rhodium (Fm-3m, #225), Bi on Rh's site at the intrinsic stacking fault on (111) | r2SCAN meta-GGA | Q_Bader(Bi), site nearest the fault plane 0.68 e | d_min(Bi–X) at the site nearest the fault plane, X = any neighboring atom 2.753 Å | bismuth Bader net charge away from the fault (bulk-like site) 0.68 e | shortest interatomic distance to Bi at a site far from the fault 2.749 Å | relaxation volume far from the fault 8.9 Å^3
interstitial Bi atom in OSG (SiCOH) with two methyl groups per three Si atoms, net charge 0, mean of per-cell minimum-energy sites | r2SCAN meta-GGA (remark: the glass is a bond-switching model) | Bader partial charge of bismuth 0.31 e | total spin moment M_tot 2 Bohr magnetons
tungsten (Im-3m, #229), Bi on W's site at the top of the slip by 1/2[11-1] on (112) | r2SCAN meta-GGA | Q_Bader(Bi), site nearest the fault plane -0.25 e | d_min(Bi–X) at the site nearest the fault plane, X = any neighboring atom 2.78 Å | bismuth Bader net charge away from the fault (bulk-like site) -0.25 e | shortest interatomic distance to Bi at a site far from the fault 2.827 Å | relaxation volume far from the fault 6.3 Å^3